Q: What does HSE06 on r2SCAN geometries give for BP (F-43m) with 3.12% of the P atoms replaced by Ge (1.3×10²¹ cm⁻³) (non-SOC calculation, ordered array of neutral impurities, host at its undoped r2SCAN lattice constants) (remark: not checked against measurements)?
A: The ε$_v$ − ε$_F$ is 0.336 eV and the CBM position above E$_F$ is 2.138 eV.

Q: What does DFT (LDA) give for zinc blende ZnO with Si on 4.17% of the cation sites and compensating vacancies on 4.17% of the cation sites (stress-free, one quasi-random Zn44Si2O48 cell) (remark: not checked against measurements)?
A: The lattice parameter a is 4.477 Å.

Q: What does DFT-r2SCAN give for an O atom (bonded to 2 In, 1 Ga and 1 Zn; 3.21 Å from the defect) at an O vacancy with one H 3.9 Å away (charge -1; as H on metal; the missing O was bonded to 2 Ga and 1 Zn; the metals nearest to the vacant site are Ga at 1.3 Å, Ga at 2.1 Å, In at 2.1 Å, Ga at 3.3 Å and Ga at 3.4 Å) in In-Ga-Zn oxide (amorphous, 1:2:1 metal atomic ratio) (remark: not checked against measurements; a learned potential made the glass; metals trap two of the electrons, and in HSE06 such forms are almost never as stable as charge +1; without the cell's charged background, about 0.2 eV higher per unit of positive charge; with the core hole its sign may differ)?
A: The O 1s binding energy shift in the initial-state approximation, relative to the O mean in the pristine film is -0.01 eV and the initial-state chemical shift of the O 1s XPS binding energy from the same atom's defect-free value is 0.05 eV.

Task: estimate the r2SCAN+rVV10 on rev-vdW-DF2 geometries result for an ordered monolayer of the amine C12H27N (R-NH2 → RNH2*, R = dodecyl) on clean MgO(100) surface (remark: not checked against measurements; a small difference, which magnifies errors).
Answer: grafting energy per additional molecule between grafting densities of 3.25 and 3.79 nm⁻² (negative = favourable) -1.9 eV and grafting energy per additional molecule between grafting densities of 3.79 and 4.55 nm⁻² (negative = favourable) -1.7 eV

Q: What does optB88-vdW on rev-vdW-DF2 geometries give for an ordered monolayer of the carboxylic acid C7H6O2 (R-COOH → RCOO* + ½ H2, R = phenyl) on clean Ta(110) (coverage 5.21 molecules nm⁻², 2 per surface cell) (remark: not checked against measurements; noisy by about 0.05 eV)?
A: The work function Φ of the uncoated substrate is 4.99 eV.

Q: What does DFT-HSE06 give for interstitial O near the interface of amorphous HfO2 on amorphous Al2O3 (1.8 Å into the amorphous HfO2 from interface 1, bonded to 2 Al + 1 O at charge +2, bonded to 4 Al at charge -2, Fermi level at the VBM of amorphous HfO2, against O2 molecules) (remark: one site in one model; not converged with the cell's size; its depth differs with its charge; not checked against measurements)?
A: The E$_{form}$(q = -1) is 3.19 eV and the E$_{form}$(q = -2) is 4.45 eV.

Q: What does optB88-vdW//rev-vdW-DF2 give for NH3 adsorbed on Ru(0001) precovered with 3.9 C2H5 per nm² (1.02 nm² cell) (remark: the same calculation in rev-vdW-DF2 missed its lab check on clean surfaces)?
A: The adsorption energy (negative values indicate binding) is -0.77 eV and the ΔE$_{ads}$ relative to the clean surface (positive = weaker adsorption) is 0.39 eV.

Q: What does RPBE ΔSCF on r2SCAN+rVV10 geometries give for a surface Co atom (bonded to 7 Si, and to C of the adsorbate; 0.5 Å below the adsorbate-free surface's top heavy atom) beside intact adsorbed Co2(CO)8 on CoSi$_2$(111) (bare, Si-Co-Si termination) (surface coverage 0.91 nm⁻²) (remark: its lab check passed, but had no case like this; its calibration, in a metal, may not carry over; at best metastable, as a reacted form is lower)?
A: The binding energy of the Co 2p3/2 photoemission line (zero at the Fermi level, calibrated using one measured line) is 778.89 eV.

Task: estimate the DFT-r2SCAN result for the V_Al–O complex in AlV$_2$C [P6$_3$/mmc] (relative to the vacancy-free host, O adjacent to 2 Al and 2 V, H$_2$O as O source and H$_2$ as by-product, pure Al as reservoir for the removed Al) (remark: not checked against measurements).
Answer: solution energy E$_{sol}$ excluding zero-point energy 1.78 eV and E$_{sol}$ (with ZPE) 1.57 eV

Q: What does r2SCAN+rVV10 give for one Hf atom on a free-standing octahedral (1T) HfSe$_2$ monolayer missing one Se atom from its upper face (remark: this method missed its lab check; a site away from the opening is lower)?
A: The E$_b$ at the lowest-energy site, relative to the free atom (positive = bound) is 4.89 eV, the energy relative to bulk Hf at its deepest site is 1.80 eV and the ΔE at the most stable site, relative to an adatom on the defect-free sheet is -0.38 eV.

Q: What does DFT-r2SCAN give for vacancy-mediated germanium diffusion in Ta$_2$C [P-3m1] (on the Ta sublattice, in a pair with one Ta vacancy) (remark: not checked against measurements; activation energies built on it missed their lab check)?
A: The activation energy for migration within the (001) plane is 4.52 eV, the upper bound on the migration barrier for three-dimensional diffusion is 5.97 eV and the E$_{saddle}$,max (solute hops) − E$_{min}$ (solute–vacancy pair) is 4.52 eV.

Q: What does a mean-field microkinetic model on RPBE//rev-vdW-DF2 (worse than guessing on published processes) give for the CpMo(CO)2(allyl)/O$_2$ thermal ALD process for Mo on Mo(321) (doses: 10 Pa for 2 s then 100 Pa for 10 s, with 5 s purges) (remark: this model missed its lab check; the growth of metal is probably false, as such processes give oxides; every site acts as a step edge in the model; the precursor already loosens a ligand as it lands; the model has no sink for the precursor's carbon, so any that stays limits growth; saturation is unsure, as dense layers rebuild the surface; etching; that may be false, as this functional puts deposition too far uphill; etching may be this functional's error)?
A: The net per-cycle Mo growth at 400 °C is -0.99 atoms/nm².